Compound	Space group	System	Functional	Remark	Result
GeH3Cl (chlorogermane)	Cmc2_1	under an applied pressure of 3 GPa	MGGAC	doubtful	hole mass (harmonic mean over directions) 1.126 m_e
BiPSeSr4	I4mm	-	SCAN+rVV10	-	hole mass (harmonic mean over directions) 0.489 m_e
ordered Hf0.25Zr0.75S0.75Se1.25	Cm	under +4.5% shear between [010] and [100]	r²SCAN+D3(BJ)	-	energy relative to the unstrained cell 1.773 meV/atom; shear stress 0.512 GPa
Co4Cr3Fe	I4/mmm	-	MEAM (force field)	-	volume 11.3 Å³ per atom